Compound & Space group & Case & Functional & Result \\
\hline
chalcopyrite BeSiN$_2$ & - & (110) surface plane, film 8.6 angstroms in thickness & PBE & ionization potential (IP) 6.18 eV \\
TaSi$_4$C$_5$ & P3m1 & neutral silicon vacancy defect (site 2 of 4), 40-atom supercell, referenced to the pure elements & SevenNet-l3i5 (machine-learned potential) & energy of formation 5.80 eV \\